La4GeAsTe2 (P2/m, #10) was studied in PBEsol, where its θD from the mean sound velocity equals 245.2 K.

Within mBJ, double perovskite Ba2YSbO6 (Fm-3m) is found to have an electron band mass of 0.53 m_0.

Within MACE-MPA-0 (machine-learned potential), Zr3TiN (Pm-3m, #221) is found to have a lowest ω_opt(Γ) (< 0 if imaginary) of 123.0 cm^-1.

Within WC, BaLaTi2O6 (P4/mmm, #123) is found to have a calculated band-gap energy of 0.0 eV.

CdZn2HgSe4 (I-4, #82) was studied in PBEsol, where its ΔEf equals -0.5 eV per atom.

La2Mo2C3 (C2/m, #12) was studied in GAM, where its ΔEf equals 0.3 eV per atom.

Within HSE06, AuSnSb (P2_13, #198) is found to have a density of states N(E) averaged over approximately EF ± 0.4 eV of 0.273 states/eV per atom.

Within HSE06, Cr4HfSe8 (P-3m1) is found to have a total magnetic moment per atom of 0.9 Bohr magnetons per atom.

Within PBEsol+DMFT, VCuSn2 (P4/mmm, #123) (remark: not the ground state) is found to have a largest long-lived d-shell local moment in the paramagnetic state of 1.363 μB, a largest equal-time local magnetic moment of any d shell of 2.367 μB and a mass enhancement m*/m of 2.122.

SrIn3 (Pm-3m) was studied in WC, where its calculated band-gap energy equals 0.0 eV.

Within MEAM (force field), Co3Al4 (I4/mmm, #139) (+0.75% biaxial strain in the (001) plane) (remark: doubtful: it relaxed to a cell whose proportions differ from the given one's by over 8%) is found to have a ΔE vs. the undeformed cell of 1.011 meV atom⁻¹ and an average in-plane stress (tensile positive) of 1.709 GPa.

Within r²SCAN, WCrPd4 (P4/mmm, #123) (on the lattice of WMoPd4) is found to have a nearest-neighbor distance averaged over all atoms of 2.695 Å and an average of the 12 shortest interatomic distances from the Cr site of 2.676 Å.

Within PBEsol, Na2SiMoN4 (I-4, #82) (+4.5% biaxial strain in the (001) plane, other dimensions held) is found to have an electron band mass of 1.17 m_0.

NbMo4PtAl2 (Pm, #6) was studied in PBEsol, where its volume equals 15 Å^3/atom.

SrAg4 (I4/mmm) (+1.6% biaxial strain in the (100) plane, other dimensions held) was studied in AM05, where its density of states N(E) averaged over approximately EF ± 0.2 eV equals 0.359 states/eV per atom, its ΔE vs. the undeformed cell equals 4.990 meV atom⁻¹ and its average in-plane stress (tensile positive) equals 2.030 GPa.

Within PBEsol, Ti2Ir3Ru3 (P-3m1) (remark: without LO-TO splitting) is found to have a top zone-centre optical mode of 272 cm^-1.

Within r²SCAN, MgTi2B6 (P6/mmm) is found to have a density of states N(E) averaged over approximately EF ± 0.2 eV of 0.195 states/eV per atom, an arithmetic mean of the Voigt and Reuss shear moduli of 221.0 GPa, a Young's modulus E in the Hill approximation of 497.7 GPa, an elastic stiffness constant C11 of 599.5 GPa, an elastic stiffness constant C12 of 68.69 GPa and an elastic stiffness constant C13 of 66.01 GPa.

Mg4SSe2Te (Ama2, #40) was studied in HSE06, where its density equals 3.191 g/cc, its nearest-neighbor distance averaged over all atoms equals 2.532 Å, its length of lattice vector a equals 8.492 Å, its cell parameter along the b axis equals 8.499 Å and its lattice constant c equals 11.96 Å.

Within LDA, VSi2 (Fm-3m) is found to have a density of states N(E) averaged over approximately EF ± 0.2 eV of 1.048 states/eV per atom, a mean magnitude of the group velocity on the Fermi surface of 3.726 10⁵ m/s and a largest local spin magnetic moment μ_spin of 0.000 μB.

Within HSE06, BeGa2Te4 (I-4) is found to have a calculated band-gap energy of 1.6 eV.

Rb2K2MgBi2 (R-3m, #166) was studied in r²SCAN, where its ΔEf equals -0.5 eV per atom.

Within mTASK, C8H20AsLiO4 (C2/c) (at 12 GPa) is found to have a total magnetic moment per atom of 0.1 Bohr magnetons per atom.

Ca2Hf2Ni11Pd (I4/mmm, #139) was studied in PBEsol, where its calculated band-gap energy equals 0.0 eV.

Rb2AgBr7 (I4/mmm) was studied in MS1, where its volume equals 38 Å^3/atom.